{"compound": "neutral complex [Zr(H2NSO3)(OH)3(H2O)3] in water", "system": "capped octahedral, singlet, ligand bound by 1 sulfuryl O; ligand, in any protonation state: sulfamate", "method": "B3LYP-D4/C-PCM with no outer waters", "bond length from Zr to the ligand's sulfuryl O [Å]": 2.299, "smallest Zr–O bond length to a hydroxido ligand [Å]": 2.016, "d_max(Zr–OH) [Å]": 2.033, "min. Zr–water bond length [Å]": 2.335, "largest Zr–Ow bond distance [Å]": 2.371}